Simulation summary

| crystal | symmetry | system | functional | result |
|---|---|---|---|---|
| KTaAs₂ | #122 | +1.6% biaxial strain parallel to (001), zero out-of-plane strain | DFT-HSE06 | mean distance to the nearest neighbour 2.709 Å; shortest distance from K to its first shell of neighbours 3.492 Å; longest distance from K to its first shell of neighbours 3.492 Å |
| calcite (calcium carbonate) | - | +2.25% biaxial strain parallel to (101̄0), zero out-of-plane strain | DFT-r2SCAN | mean distance to the nearest neighbour 1.513 Å; shortest distance from Ca to its first shell of neighbours 2.388 Å; longest distance from Ca to its first shell of neighbours 2.415 Å |